| Compound | System | Method | Remark | Result |
|---|---|---|---|---|
| free-standing (111) slab of cubic (Fm-3m) HfO₂ with 5 cation layers | clean surface, symmetry-constrained | r2SCAN+rVV10 | not checked against measurements; keeps its phase only while its symmetry is held | effective coordination number (ECoN) of cation layer 1, counted from the surface (average of the two surfaces) 7.0; effective coordination number (ECoN) of cation layer 2, counted from the surface (average of the two surfaces) 8.0; effective coordination number (ECoN) of cation layer 3, counted from the surface (average of the two surfaces) 8.0 |
| vacuum-separated Hf₀.₅Zr₀.₅O₂ (111) slab containing 4 cation planes and constructed from the non-centrosymmetric orthorhombic structure (space group Pca2_1) | polar c axis, alternating Hf/Zr planes, 1 × (F⁻ added to the positive face, O → F on the negative face) per 45 Å² surface cell | r2SCAN+rVV10 | not checked against measurements | effective coordination number (ECoN) of cation layer 1 from the positive polar face 5.8; effective coordination number (ECoN) of cation layer 2 from the positive polar face 6.7; effective coordination number (ECoN) of cation layer 3 from the positive polar face 6.8; effective coordination number (ECoN) of cation layer 4 from the positive polar face 5.9 |
| m-ZrO₂ (1̄11) slab in vacuum (P21/c, 5 cation layers) | 4 O_ads (peroxide)/44 Å² on each face | r2SCAN+rVV10 | not checked against measurements | effective coordination number (ECoN) of cation layer 1, counted from the surface (average of the two surfaces) 7.5; effective coordination number (ECoN) of cation layer 2, counted from the surface (average of the two surfaces) 6.8; effective coordination number (ECoN) of cation layer 3, counted from the surface (average of the two surfaces) 6.8 |